Calculated properties

DFT-PBEsol gives Mg4ZnO5 in R-3m (at 6 GPa) a volume of 9.1 Å³ per atom.